[DFT (PBEsol)] BiAlB2O6 [C2], Zn substituting for Al, 1 in 4: net spin moment of the cell = 1 μB, largest spin moment on one atom = 0.169 μB
[r2SCAN meta-GGA] Ba3Se2Po(10-10) surface [P-3m1, No. 164], slab thickness = 16.4 Å: electron affinity = 2.5 eV
[DFT (PBEsol)] Fe2P2O7 [C2/m], Sb substituting for P, 1 in 6: net spin moment of the cell = 24 μB, largest spin moment on one atom = 3.477 μB
[r2SCAN meta-GGA] Hf4CuP [P4/mcc], Pd substituting for Cu, 1 in 4: substitution energy = -1.0 eV
[PBEsol+SOC] fluorite-type PtSn2, vanadium replacing tin, substituted fraction x = 1/16: density of states within about 0.4 eV of the Fermi level = 0.442 states/eV per atom, net spin moment of the cell = 2.032 μB, largest spin moment on one atom = 2.021 μB, largest orbital moment on one atom, in size = 0.028 μB
[BEEF-vdW] FeRh4(001) surface [I4/mmm, No. 139], slab thickness = 9.2 Å (remark: not the ground state): magnetic moment = 0.6 μB/atom
[r2SCAN meta-GGA] BaSrTiNbO6 [F-43m, No. 216], scandium replacing strontium, substituted fraction x = 1/4 (remark: doubtful: the k-mesh, or the interpolation on it, may be too coarse): density of states within about 0.4 eV of the Fermi level = 0.264 states/eV per atom
[HSE06 hybrid DFT] MgY3Sc3Se8 [R-3m], neutral Se vacancy (5-fold site), 30-atom cell: density of states within about 0.4 eV of the Fermi level = 0.262 states/eV per atom